At the r2SCAN meta-GGA level, SnO2 (stannic oxide) (I4/m, No. 87) shows a density of states effective mass for electrons of 0.32 mₑ, an effective density of states in the conduction band at room temperature of 4.5e+18 per cm³, an energy difference between the first and second conduction bands of 2.87 eV, a hole effective mass of 14 mₑ, a valence-band density-of-states effective mass of 14 mₑ and an effective density of states in the valence band at room temperature of 1.3e+21 per cm³.

According to r²SCAN+rVV10, (N2H5)(H2PO4) (P2_12_12_1, No. 19) has a density of states effective mass for electrons of 0.77 mₑ, an effective density of states in the conduction band at room temperature of 1.7e+19 per cm³, an energy difference between the first and second conduction bands of 1.08 eV, a hole effective mass of 13 mₑ, a valence-band density-of-states effective mass of 15 mₑ and an effective density of states in the valence band at room temperature of 1.4e+21 per cm³.

According to r²SCAN+rVV10, C11H16ClN3O6S2 (P-1, No. 2) has a density of states effective mass for electrons of 13 mₑ, an effective density of states in the conduction band at room temperature of 1.2e+21 per cm³, an energy difference between the first and second conduction bands of 0.01 eV, a hole effective mass of 19 mₑ, a valence-band density-of-states effective mass of 12 mₑ and an effective density of states in the valence band at room temperature of 1e+21 per cm³.

According to r2SCAN meta-GGA, BaCdV2O7 (Pnma, No. 62) has a density of states effective mass for electrons of 7.1 mₑ, an effective density of states in the conduction band at room temperature of 4.7e+20 per cm³, an energy difference between the first and second conduction bands of 0.00 eV, a hole effective mass of 3.5 mₑ, a valence-band density-of-states effective mass of 5.2 mₑ and an effective density of states in the valence band at room temperature of 3e+20 per cm³.

According to r²SCAN+rVV10, Yb2Te5O13 (P-1, No. 2) has a density of states effective mass for electrons of 23 mₑ, an effective density of states in the conduction band at room temperature of 2.8e+21 per cm³, a separation between the lowest conduction band and the next one of the same spin of 0.32 eV, a hole effective mass of 3.9 mₑ, a hole eff. mass (in-plane) of 5.0 mₑ and a valence-band density-of-states effective mass of 4.8 mₑ.

At the r2SCAN meta-GGA level, Rb2Pb4O7 (P-1, No. 2) shows a density of states effective mass for electrons of 0.95 mₑ, an effective density of states in the conduction band at room temperature of 2.3e+19 per cm³, an energy difference between the first and second conduction bands of 1.07 eV, a hole effective mass of 1.8 mₑ, a valence-band density-of-states effective mass of 2.3 mₑ and an effective density of states in the valence band at room temperature of 8.7e+19 per cm³.

According to r2SCAN meta-GGA, CaBeTeO5 (C2/c) has a density of states effective mass for electrons of 0.60 mₑ, an effective density of states in the conduction band at room temperature of 1.2e+19 per cm³, an energy difference between the first and second conduction bands of 1.85 eV, a hole effective mass of 2.6 mₑ, a valence-band density-of-states effective mass of 2.6 mₑ and an effective density of states in the valence band at room temperature of 1.1e+20 per cm³.

According to r²SCAN+rVV10, Tl3CeY2S6 (C2/m) has a density of states effective mass for electrons of 3.9 mₑ, an effective density of states in the conduction band at room temperature of 2e+20 per cm³, a separation between the lowest conduction band and the next one of the same spin of 0.01 eV, an absolute energy difference between the majority- and minority-spin conduction band edges of 0.15 eV, a valence-band density-of-states effective mass of 20 mₑ and an effective density of states in the valence band at room temperature of 2.3e+21 per cm³.